Calculations on a TiAl₂/3C-SiC(110) stack with r2SCAN with HSE06 band edges (remark: this method failed its lab check) yield a ΦBn of 0.48 eV and a ΦBp of 1.74 eV. With r2SCAN+rVV10 with HSE06 band edges, we obtain for cubic YPd₃(100) on an orthorhombic Mg₂SiO₄(101) substrate (remark: this method failed a lab check: a barrier's change between two metals on one substrate) a ΦBn of 2.16 eV and a ΦBp of 4.62 eV. Calculations on the Be(0001)/corundum-structured Al₂O₃(0001) interface with r2SCAN+rVV10 with HSE06 band edges yield a ΦBn of 5.15 eV. With r2SCAN+rVV10 with HSE06 band edges, we obtain for 1L GeS contacted by WSi₂(110) (remark: the sheet didn't stay whole; this method failed a lab check: a barrier's change between two contacts, against spectra) a ΦBn of 0.899 eV and a ΦBp of 1.501 eV. Calculations on monolayer SnS on Sb(01-12) with r2SCAN+rVV10 with HSE06 band edges (remark: this method failed a lab check: a barrier's change between two contacts, against spectra) yield a ΦBn of 1.026 eV and a ΦBp of 1.111 eV. Calculations on an Au₂Ga/Ge(001) stack with r2SCAN with HSE06 band edges (remark: this method failed its lab check) yield a ΦBn of 0.64 eV and a ΦBp of 0.01 eV. Calculations on tetragonal Zr₂Ni(110) on a cubic K₂Pt(111) substrate with r2SCAN+rVV10 with HSE06 band edges (remark: this method failed a lab check: a barrier's change between two metals on one substrate) yield a ΦBn of 0.09 eV and a ΦBp of 1.73 eV. Calculations on the a-Ga₀.₆Al₀.₄O₁.₅/GaN insulator-semiconductor interface with r2SCAN with hybrid band edges (remark: a learned potential made the glass; this method failed a lab check: barrier for electrons) yield a conduction band offset (CBO, the insulator relative to the semiconductor) of 1.032 eV. Calculations on a RhTe/β-Ga₂O₃(100) stack with r2SCAN with HSE06 band edges (remark: this method failed its lab check) yield a ΦBn of 1.11 eV and a ΦBp of 3.08 eV. Calculations on the a-Si₀.₉Al₀.₁O₁.₉₅/InAlAs₂ insulator-semiconductor interface with r2SCAN with hybrid band edges (remark: a learned potential made the glass; this method failed its lab check) yield a conduction band offset (CBO, the insulator relative to the semiconductor) of 3.741 eV and a valence band offset (VBO, hole barrier) of 4.214 eV. With r2SCAN with hybrid band edges, we obtain for the a-B₀.₉Si₀.₁O₁.₅₅/Ge₇Sn insulator-semiconductor interface (remark: a learned potential made the glass; this method failed its lab check) a conduction band offset (CBO, the insulator relative to the semiconductor) of 4.95 eV and a valence band offset (VBO, hole barrier) of 5.682 eV. Calculations on 1L PdSe₂ contacted by HfN(100) with r2SCAN+rVV10 with HSE06 band edges (remark: the sheet didn't stay whole; this method failed a lab check: a barrier's change between two contacts, against spectra) yield a ΦBn of 1.108 eV and a ΦBp of 1.137 eV. Calculations on a NbAl₃/c-BN(110) stack with r2SCAN with HSE06 band edges (remark: this method failed its lab check) yield a ΦBn of 2.56 eV and a ΦBp of 3.22 eV. With r2SCAN+rVV10 with HSE06 band edges, we obtain for cubic Ta₃Al₂C(100) on a tetragonal SrO₂(001) substrate (remark: this method failed a lab check: a barrier's change between two metals on one substrate) a ΦBn of 1.15 eV and a ΦBp of 3.56 eV. Calculations on the RuAl(110)/YF₃(111) interface with r2SCAN+rVV10 with HSE06 band edges yield a ΦBn of 3.88 eV. With r2SCAN with HSE06 band edges, we obtain for Er on AlN(10-10) (remark: this method failed its lab check; 4f levels left out) a ΦBn of 2.45 eV and a ΦBp of 3.16 eV.